Computed values

DFT (r2SCAN) gives Nb<sub>Y</sub><sup>0</sup> (site 2 of 2) in Y<sub>2</sub>TaNbO<sub>8</sub> in C2, #5 (24-atom cell, from the pure elements) (remark: doubtful: it includes the strain energy of another functional's geometry) a formation energy E<sub>f</sub> of 5.58 eV.
PBEsol+D3(BJ) predicts that MgZnSiGeO<sub>6</sub> in R3, #146 (remark: doubtful: it includes the strain energy of another functional's geometry) has an enthalpy of formation of -2.28 eV per atom.
RPBE gives an isolated sheet of ordered Sb<sub>2</sub>S<sub>1.5</sub>Te<sub>1.5</sub> (remark: doubtful) an ionization potential of 5.70 eV.
DFT (PBE) predicts that the Fe<sub>2</sub>CoNi (110) surface in P4/mmm, #123 (6.8 Å film) has a density of states within about 0.2 eV of the Fermi energy of 1.117 states/eV per atom, a degree of spin polarisation around E<sub>F</sub> of -47.94 % and a maximum site-projected spin moment of 2.840 μ_B.
DFT (r2SCAN) gives the orthorhombic manganese phosphide (001) surface (8.8 Å film) a magnetic moment of 1.22 μB per atom.
revPBE gives the MgCdZn<sub>2</sub>S<sub>4</sub> (11-20) surface in P3m1, #156 (7.8 Å film) (remark: doubtful: it includes the strain energy of another functional's geometry) a surface energy γ of 0.35 J/m2.
rSCAN gives the (110) surface of LiBO2 in I-42d (4.5 Å film) an ionization potential of 6.56 eV.
DFT (r2SCAN) gives Cs2MnS2 in Ibam a maximum site-projected spin moment of 4.278 μ_B.
DFT (PBEsol) gives the hexagonal cadmium telluride (10-10) surface (12.1 Å film) (remark: doubtful: it includes the strain energy of another functional's geometry) a surface energy γ of 0.23 J/m2.
HSE06@PBE gives a sheet of Sn2GeSe6 in P-31m (2 layers) a computed minimum direct band gap of 1.128 eV.
DFT (PBE) gives the (101) surface of Rh2Cu in I4/mcm (5.5 Å film) a surface energy γ of 1.63 J/m2.
DFT (LDA) gives Ti<sub>Mg</sub><sup>0</sup> in geikielite (magnesium metatitanate) in R-3, #148 (40-atom cell) a net magnetic moment of the simulation cell (spin only) of 2 μ_B and a maximum site-projected spin moment of 0.793 μ_B.
DFT (PBE) predicts that an isolated sheet of La<sub>3</sub>LuTe<sub>12</sub> (remark: doubtful: the cell and its end members may not have kept one structure) has an enthalpy of mixing from the two-dimensional end members LaTe<sub>3</sub> and LuTe<sub>3</sub> of the same structure type of 7.202 meV per atom.
HSEsol predicts that an isolated sheet of PbSnBr<sub>6</sub> in R3, #146 (2 layers) (remark: doubtful) has an electron affinity χ of 5.25 eV.
DFT (PBE) gives the V<sub>2</sub>HfTa<sub>2</sub>C<sub>5</sub> (010) surface in Imm2, #44 (4.4 Å film) a density of states within about 0.2 eV of the Fermi energy of 0.453 states/eV per atom.
r2SCAN+rVV10 gives the diyttrium carbide electride (11-20) surface in R-3m, #166 (7.1 Å film) a computed bandgap energy of 0.00 eV. In experiments on bulk Y2C (R-3m), the band gap is 0 eV (metallic, no gap).
DFT (PBE) predicts that the Ti<sub>3</sub>CN<sub>2</sub> (001) surface in Immm, #71 (13.6 Å film) has a nearest-neighbor distance averaged over all atoms of 2.086 Å, a slab thickness between the outermost nuclei of 11.99 Å and a shortest interatomic distance d<sub>min</sub> of 2.019 Å.
DFT (PBE) predicts that a neutral Al vacancy in MgGaAlO4 in Imma (28-atom cell) has a computed largest spacing between adjacent energy levels near the Fermi level of 2.938 eV and a computed electronic gap between occupied and empty levels of 0.000 eV.
DFT (PBEsol) predicts that Ge<sub>4</sub>Si<sub>3</sub>C in R3m, #160 has a density of states within about 0.2 eV of the Fermi energy of 0.118 states/eV per atom.
r2SCAN+rVV10 gives a neutral Nb vacancy (site 1 of 2) in TiTa3Nb2N6 in Pm (24-atom cell, from the pure elements) (remark: doubtful: it includes the strain energy of another functional's geometry) a formation energy E<sub>f</sub> of 2.74 eV.
MACE-MPA-0 (machine-learned potential) gives an isolated sheet of aurivilliusite (Hg<sub>2</sub>OI) (1 layer) (remark: doubtful: it includes the strain energy of another functional's geometry) an enthalpy of formation of -0.33 eV per atom.
DFT (r2SCAN) gives the (11-20) surface of AlBN2 in P3m1 (5.7 Å film) an ionization potential of 5.41 eV.
RPBE gives the TiRhCoAl (110) surface in P4mm, #99 (8.5 Å film) (remark: doubtful: it includes the strain energy of another functional's geometry) a surface energy γ of 1.41 J/m2.
DFT (PBEsol) predicts that Ba<sub>2</sub>TiSnO<sub>6</sub> in Fm-3m, #225 has a conduction-band effective mass of 0.47 m0.